Simulation summary

HSE06 hybrid DFT predicts that the C–Cu complex (C<sub>O</sub>–Cu<sub>i</sub>) in quartz (SiO<sub>2</sub>) (P3<sub>2</sub>21) (charge 0, spin 1/2, about C1 symmetry, nucleus: Cu with 1 C at 1.82 Å and 1 O at 1.94 Å, part of the defect, 1.82 Å from the atom with the most spin) (remark: transition-metal guests' couplings missed their lab check; much of the isotropic part may be the PAW potential's error; the orbital term is left out, and may be large) has an A<sub>iso</sub>(⁶³Cu) of -171 MHz.